non-crystalline In-Ga oxide of metal composition In:Ga = 1:2, Ga atom (bonded to 5 O; 3.81 Å from the defect) at interstitial H (charge -1; as a hydroxyl; nearest metals Ga at 2.4 Å, Ga at 2.6 Å, In at 2.7 Å, Ga at 2.9 Å and In at 2.9 Å) by DFT (r2SCAN) (remark: such values missed their lab check; a learned potential made the glass; metals trap two of the electrons, and in HSE06 such forms are almost never as stable as charge +1; includes a lasting rearrangement of the glass) → quadrupole coupling C_Q of ⁷¹Ga 11.6 MHz, field-gradient asymmetry η 0.86
amorphous 2:3:1 indium-gallium-zinc oxide, Ga atom (bonded to 4 O at 1.83 to 1.91 Å), defect-free, quenched sample 8 by HSE06 on r²SCAN geometries (remark: such values missed their lab check; a learned potential made the glass; the sign means little, as η is near 1) → quadrupole coupling C_Q of ⁷¹Ga 16.5 MHz
non-crystalline Ga-Zn oxide of metal composition Ga:Zn = 2:1, Ga atom (bonded to 4 O; 2.62 Å from the defect) at interstitial H (charge +1; as a hydroxyl; nearest metals Ga at 2.4 Å, Ga at 2.6 Å, Zn at 2.6 Å, Ga at 2.6 Å and Zn at 3.2 Å) by LAK on r²SCAN geometries (remark: such values missed their lab check; a learned potential made the glass) → quadrupole coupling C_Q of ⁷¹Ga 25.6 MHz
amorphous In-Ga oxide (In:Ga = 1:5), Ga atom (bonded to 5 O at 1.80 to 2.08 Å), defect-free, quenched sample 5 by DFT (r2SCAN) (remark: such values missed their lab check; a learned potential made the glass) → quadrupole coupling C_Q of ⁷¹Ga -29.3 MHz, field-gradient asymmetry η 0.14
amorphous 1:4:1 indium-gallium-zinc oxide, Ga atom (bonded to 4 O; 3.95 Å from the defect) at interstitial H (charge -1; as a hydroxyl; nearest metals Zn at 2.3 Å, Ga at 2.3 Å, In at 2.5 Å, Ga at 2.8 Å and Ga at 3.0 Å) by LAK on r²SCAN geometries (remark: such values missed their lab check; a learned potential made the glass; metals trap two of the electrons, and in HSE06 such forms are almost never as stable as charge +1; the sign means little, as η is near 1) → quadrupole coupling C_Q of ⁷¹Ga -9.3 MHz
amorphous Ga2O3, Ga atom (bonded to 4 O; 2.40 Å from the defect) at interstitial H (charge -1; as a hydroxyl; nearest metals Ga at 2.4 Å, Ga at 2.4 Å, Ga at 2.9 Å, Ga at 3.3 Å and Ga at 3.4 Å) by DFT (r2SCAN) (remark: such values missed their lab check; a learned potential made the glass; metals trap two of the electrons; includes a lasting rearrangement of the glass) → quadrupole coupling C_Q of ⁷¹Ga 21.2 MHz, field-gradient asymmetry η 0.59
amorphous Ga-Zn oxide (Ga:Zn = 1:1), Ga atom (bonded to 4 O and 1 H; to 4 O without the defect; 1.78 Å from the defect) at an O vacancy holding one H (charge +1; as H on metal; the missing O was bonded to 1 Ga and 2 Zn; nearest metals Zn at 2.0 Å, Ga at 2.1 Å, Zn at 2.3 Å, Ga at 2.9 Å and Ga at 3.2 Å) by HSE06 on r²SCAN geometries (remark: such values missed their lab check; a learned potential made the glass; the sign means little, as η is near 1) → quadrupole coupling C_Q of ⁷¹Ga 23.3 MHz
non-crystalline In-Ga oxide of metal composition In:Ga = 1:1, Ga atom (bonded to 5 O at 1.91 to 2.03 Å), defect-free, quenched sample 8 by HSE06 on r²SCAN geometries (remark: such values missed their lab check; a learned potential made the glass) → quadrupole coupling C_Q of ⁷¹Ga 24.6 MHz
non-crystalline Ga-Zn oxide of metal composition Ga:Zn = 5:1, Ga atom (bonded to 6 O at 1.89 to 2.19 Å) (the lower in coupling of 2 such), defect-free, quenched sample 6 by HSE06 on r²SCAN geometries (remark: such values missed their lab check; a learned potential made the glass) → quadrupole coupling C_Q of ⁷¹Ga -20.0 MHz
amorphous Ga-Zn oxide (Ga:Zn = 1:2), Ga atom (bonded to 4 O; 3.09 Å from the defect) at an O vacancy with one H 2.4 Å away (charge -1; as H on metal; the missing O was bonded to 1 Ga and 3 Zn; the metals nearest to the vacant site are Zn at 1.6 Å, Ga at 1.8 Å, Zn at 2.0 Å, Zn at 2.5 Å and Zn at 3.5 Å) by DFT (r2SCAN) (remark: such values missed their lab check; a learned potential made the glass; metals trap two of the electrons, and in HSE06 such forms are almost never as stable as charge +1) → quadrupole coupling C_Q of ⁷¹Ga 18.0 MHz, field-gradient asymmetry η 0.50
amorphous 1:3:2 indium-gallium-zinc oxide, Ga atom (bonded to 4 O; 3.59 Å from the defect) at interstitial H (charge -1; as a hydroxyl; nearest metals Ga at 2.3 Å, Zn at 2.5 Å, Zn at 3.0 Å, In at 3.2 Å and Zn at 3.4 Å) by LAK on r²SCAN geometries (remark: such values missed their lab check; a learned potential made the glass; metals trap two of the electrons, and in HSE06 such forms are almost never as stable as charge +1) → quadrupole coupling C_Q of ⁷¹Ga -17.3 MHz
amorphous 5:1:6 indium-gallium-zinc oxide, Ga atom (with a share of the trapped electrons; neighbours O at 1.87, 1.93 and 2.10 Å; H at 1.82 Å; nearest metal In at 2.77 Å; 1.59 Å from the defect) at an O vacancy holding one H (charge -1; as H on metal; the missing O was bonded to 2 In and 1 Ga; nearest metals Ga at 1.6 Å, In at 1.7 Å, In at 2.4 Å, Zn at 3.3 Å and Zn at 3.7 Å) by DFT (r2SCAN) (remark: such values missed their lab check; a learned potential made the glass; it may ionize in a larger cell; metals trap two of the electrons, and in HSE06 such forms are almost never as stable as charge +1) → quadrupole coupling C_Q of ⁷¹Ga -10.8 MHz, field-gradient asymmetry η 0.58